{"compound": "reaction Ni(CH2CHCH2)(Cp)* → Ni(cyclo[CCHCHCHCH])(CH2CHCH2)* + H* on Ni-terminated δ-Ni2Si(100) (axes b < a < c) precovered with 1.9 CH2CHCH2 per nm²", "system": "1.05 nm² surface supercell", "method": "harmonic transition-state theory on rev-vdW-DF2", "remark": "this method missed its lab check on clean surfaces' barriers; the barrier may be too high, as the path starts above the reactants' lowest state; may be too fast, as any rise to the separated fragments isn't counted", "log10 of the unblocked reaction probability per gas-surface encounter at 300 °C (no blocking by the layer)": 0.0}
{"compound": "bare hexagonal La2O3(0001)", "system": "O atom (bonded to H and C, and to La of the surface; donating an H bond to O) of intact adsorbed iPrOH, coverage 0.83 per nm²", "method": "r2SCAN ΔSCF on r2SCAN+rVV10 geometries", "remark": "its lab check passed, but had no case like this; the substrate's O line converged slowly; a little less sure, as it converged slowly", "ΔEB(O 1s) relative to the substrate line [eV]": 3.55, "relaxation contribution to the O 1s chemical shift with respect to the substrate peak [eV]": 1.72}
{"compound": "(0001)-oriented β-Si₃N₄ with 6.0 NH₂ and 6.0 NH surface species per nm²", "system": "band of the antisymmetric Si-N stretch of N bonded to Hf and two Si (one mode per cell) at the reacting site before the step N-H* + N-HfCl3* → (N)2HfCl2* + HCl (earlier: HfCl4 binds at N-H and loses Cl as HCl), 1.5 nm² supercell", "method": "rev-vdW-DF2", "remark": "not checked against measurements", "per-cell infrared absorption intensity for light polarized normal to the surface [km/mol]": 55}
{"compound": "4H-SiC", "space_group": "P6₃mc, no. 186", "system": "substitutional gallium impurity at the silicon site complexed with a substitutional gallium impurity at the silicon site, 4H polytype, charge 0, on the Si site with 4 C at 1.89 to 1.90 Å, atom: C with 2 Si at 1.82 to 1.83 Å and 2 Ga at 1.99 to 2.04 Å, 2.0 Å from the defect", "method": "DFT-r2SCAN", "remark": "the ground state's spin is unsure", "net Bader charge on C in the ground state [e]": -2.08}
{"compound": "zinc-blende SiGe", "space_group": "F-43m", "system": "B on Ge's site next to a vacancy of Si, an ordered alloy, charge 0, C3v symmetry, local vibrational mode: the 3rd highest of 3, 2-fold degenerate, in a phonon gap", "method": "DFT-r2SCAN", "remark": "its lab check passed, but had no case like this; a nearby empty level may soften the modes too much; may depend on the cell's size and k-points", "¹¹B→¹⁰B isotope shift of the harmonic frequency for the defect's B atom [cm⁻¹]": 1.4}
{"compound": "reaction SiH₃Cl* → SiH₃* + Cl* on Si-terminated TaSi₂(101̄2) precovered with 3.9 N(CH₃)₂ per nm²", "system": "1.53 nm² surface supercell", "method": "rev-vdW-DF2", "remark": "this method missed its lab check on clean surfaces' barriers; a pose with a barely broken bond is lower; an adsorbed state may be short-lived; the layer rearranges into a higher form than its reference, and a lower one may exist", "activation barrier relative to the adsorbed reactant [eV]": 0.96}
{"compound": "8-formula-unit perovskite SrZrO₃ cell containing 2 Y in place of Zr and 1 vacant O site", "system": "lowest-energy configuration found, zero stress, space group Pm, pseudocubic axes with a ≤ b ≤ c", "method": "DFT (LDA)", "remark": "the same calculation in r2SCAN+rVV10 missed its lab check; the cell is polar, so this may be a frozen ferroelectric's response", "polar soft-mode frequency ωSM along a [cm⁻¹]": 63, "b-axis soft-mode frequency [cm⁻¹]": 217, "soft phonon frequency for polarization along c [cm⁻¹]": 66, "soft-mode fraction of the ionic dielectric constant along a": 0.20, "relative weight of the soft mode in the phonon part of the permittivity (E ∥ b)": 0.21, "proportion of the ionic dielectric response along c arising from the soft phonon": 0.14}
{"compound": "a-In–Ga–Zn–O with cation ratio In:Ga:Zn = 3:1:2", "system": "O atom (bonded to 1 In, 1 Ga and 1 Zn; 3.78 Å from the defect) at an O vacancy (charge 0; the missing O was bonded to 3 In; nearest metals In at 1.9 Å, In at 1.9 Å, In at 2.3 Å, Zn at 3.5 Å and Zn at 3.5 Å)", "method": "DFT-r2SCAN", "remark": "such values missed their lab check; a learned potential made the glass", "¹⁷O quadrupole coupling C_Q (eQV_zz/h) [MHz]": 3.93, "electric field gradient asymmetry parameter": 0.59}
{"compound": "amorphous Ga-Zn oxide (Ga:Zn = 1:1)", "system": "O atom (bonded to 2 Ga and 1 Zn; 3.44 Å from the defect) at an O vacancy with one H 3.9 Å away (charge -1; as H on metal; the missing O was bonded to 3 Ga; the metals nearest to the vacant site are Ga at 1.3 Å, Ga at 1.5 Å, Zn at 1.8 Å, Zn at 3.2 Å and Zn at 3.3 Å)", "method": "DFT-r2SCAN", "remark": "such values missed their lab check; a learned potential made the glass; metals trap two of the electrons", "¹⁷O quadrupole coupling C_Q (eQV_zz/h) [MHz]": 3.94, "electric field gradient asymmetry parameter": 0.21}
{"compound": "non-crystalline SiO₂ bearing 4.1 surface OH groups per nm²", "system": "reaction O-H* + SiH3(NsBu2) → O-SiH3* + HNsBu2 (first ligand exchange; NsBu2 = di-sec-butylamido), 1.45 nm² surface cell", "method": "rev-vdW-DF2//r2SCAN+rVV10", "remark": "not checked against measurements; one patch of a glass that a learned potential made", "energy change on reactant adsorption (adsorbed minus separated) [eV]": -1.04, "overall reaction energy ΔE (isolated reactants → isolated products) [eV]": -0.66, "energy of the separated products relative to the separated reactants for the best site identified [eV]": -0.79, "reaction energy from isolated reactants to adsorbed products (before desorption) [eV]": -1.29, "desorption energy of the gaseous byproduct [eV]": 0.63}
{"compound": "the aqueous cleavage of the Al-P bond of AlCl2(H2O)-PH2 (a cluster model of AlP) by HBr", "system": "3 further explicit waters, etchant at 1 mol/L, its parts already together, a path on which the metal first binds the new group", "method": "B3LYP-D4/C-PCM", "remark": "this method missed its lab check; the metal has fewer neighbors than in many solids, so may react far more easily than its film; the metal may hold too few waters; ωB97M-V's barriers on metals are below measured ones", "ΔG at 25 °C from the lower to the upper of the two points defining the ωB97M-V barrier [kJ mol⁻¹]": 41.6}
{"compound": "twofold-coordinated N with a dangling bond (bonded to two Si) near Si₃N₄/Al₀.₂₅Ga₀.₇₅N interfaces on polar Al₀.₂₅Ga₀.₇₅N faces", "system": "a-Si₃N₄/Al₀.₂₅Ga₀.₇₅N(0001̄) N-face, interface 2, 4.6 Å into the a-Si₃N₄", "method": "TASK", "remark": "one site in one model; the same calculation in HSE06 missed its lab check", "0/-1 CTL relative to the Al₀.₂₅Ga₀.₇₅N VBM [eV]": 1.09}